DFT results

crystal  symmetry  method  surface energy [J/m2]
W5N6(11-23)  #193  DFT-r2SCAN  2.7
MnIrAl2(102)  #123  DFT-r2SCAN  1.7